Relaxed structures from a DFT study of the etch step *NH + HF(g) → F (held as an anion, near the surface but with no covalent bond to it) + *NH-H (HF splitting its H-F bond) on AlN(10-10), with one NH2 on each top Al and one H on each top N

They can include metastable forms, forms that only their symmetry keeps from distorting, and reference structures, such as a clean host or a free molecule. Many lattices were held, and may come from another functional. Learned potentials proposed many of the starting structures, and made any amorphous part.

A slab (48 Al, 1 F, 37 H and 60 N atoms), relaxed in r2SCAN+rVV10 with the first 72 atoms held:
146
Lattice="10.556 0 0 -4.6852 8.7729 0 0 0 27.5" pbc="T T F"
H 1.182 0.505 6
H 3.919 1.971 6
H 6.657 3.428 6
H -1.161 4.895 6
H 1.577 6.352 6
H 4.315 7.818 6
H 2.739 0.37 6.476
H 5.476 1.83 6.475
H 8.215 3.294 6.476
H 0.396 4.754 6.476
H 3.135 6.218 6.476
H 5.872 7.679 6.476
N 1.778 0.233 6.77
N 4.515 1.695 6.77
N 7.253 3.156 6.77
N -0.566 4.62 6.77
N 2.173 6.081 6.771
N 4.91 7.544 6.77
H 8.093 1.277 7.665
H 0.274 2.738 7.665
H 3.012 4.201 7.665
H 5.75 5.662 7.665
H -2.068 7.125 7.665
H 0.67 8.586 7.665
Al 1.391 0.721 8.49
Al 4.128 2.183 8.49
Al 6.866 3.645 8.49
Al -0.952 5.107 8.49
Al 1.786 6.569 8.49
Al 4.524 8.031 8.49
N 8.298 0.921 8.607
N 0.48 2.384 8.607
N 3.218 3.846 8.607
N 5.956 5.308 8.607
N -1.863 6.77 8.607
N 0.875 8.232 8.607
N 3.023 0.95 9.423
N 5.761 2.412 9.423
N -2.057 3.875 9.423
N 0.681 5.337 9.423
N 3.418 6.799 9.423
N -4.4 8.261 9.423
Al 6.633 0.752 9.457
Al 9.371 2.214 9.457
Al 1.553 3.676 9.457
Al 4.29 5.138 9.457
Al 7.028 6.6 9.457
Al -0.79 8.062 9.457
Al 0.003 0.001 11.213
N 6.924 0.212 11.232
Al 2.741 1.463 11.213
N -0.894 1.674 11.232
Al 5.479 2.925 11.213
N 1.843 3.136 11.232
Al -2.339 4.387 11.213
N 4.581 4.598 11.232
Al 0.398 5.849 11.213
N -3.237 6.06 11.232
Al 3.136 7.311 11.213
N -0.499 7.522 11.232
Al 5.278 0.001 12.131
N 1.648 0.213 12.116
Al 8.016 1.463 12.131
N 4.386 1.676 12.116
Al 0.198 2.925 12.131
N 7.124 3.138 12.116
Al 2.936 4.387 12.131
N -0.694 4.6 12.116
Al 5.673 5.849 12.131
N 2.043 6.062 12.116
Al -2.145 7.311 12.131
N 4.781 7.524 12.116
Al 1.37 0.732 13.902
N 8.294 0.941 13.917
Al 4.11 2.196 13.907
N 0.478 2.407 13.917
Al 6.843 3.656 13.903
N 3.216 3.869 13.918
Al -0.972 5.117 13.906
N 5.951 5.329 13.918
Al 1.764 6.581 13.904
N -1.864 6.791 13.919
Al 4.502 8.04 13.904
N 0.872 8.256 13.918
Al 6.648 0.736 14.818
N 3.017 0.939 14.801
Al -1.171 2.195 14.815
N 5.755 2.41 14.812
Al 1.57 3.661 14.816
N 8.487 3.866 14.794
Al 4.309 5.118 14.825
N 0.673 5.335 14.809
Al -3.511 6.573 14.817
N 3.408 6.789 14.802
Al -0.771 8.041 14.816
N -4.402 8.248 14.797
Al 10.537 0.02 16.565
N 6.922 0.214 16.603
Al 2.729 1.489 16.57
N -0.887 1.673 16.596
Al 5.472 2.956 16.594
N 1.859 3.142 16.598
Al -2.345 4.391 16.577
N 4.596 4.613 16.616
Al 0.375 5.864 16.591
N -3.226 6.055 16.612
Al 3.12 7.334 16.575
N -0.498 7.533 16.617
N 1.652 0.195 17.428
N 4.387 1.662 17.423
N 7.139 3.106 17.435
N -0.681 4.571 17.399
N 2.046 6.045 17.433
N 4.782 7.508 17.405
Al 5.295 0.01 17.529
Al 8.042 1.433 17.542
Al 0.22 2.912 17.514
Al 2.959 4.367 17.538
Al -2.146 7.304 17.491
Al 5.691 5.857 17.561
H 4.565 7.893 18.34
H 1.407 0.559 18.359
H 4.169 2.055 18.353
H 7.093 3.432 18.409
H -0.969 4.672 18.402
H 1.874 6.322 18.404
N 8.407 0.837 19.231
N 0.529 2.422 19.248
N 3.346 3.858 19.25
N 5.984 5.582 19.32
N -1.794 6.96 19.344
N 0.797 8.362 19.314
H 9.322 1.134 19.568
H 1.476 2.503 19.598
H 4.252 4.206 19.568
H -1.848 5.905 19.593
H -0.847 7.313 19.581
H 1.735 8.139 19.635
F -1.955 4.451 19.735
H 6.786 5.107 19.727
H -0.092 2.846 19.933
H 5.139 0.287 19.969
H 7.749 1.039 19.975
H 2.686 4.004 20.004
H 5.433 6.019 20.046
H -2.474 7.41 19.952
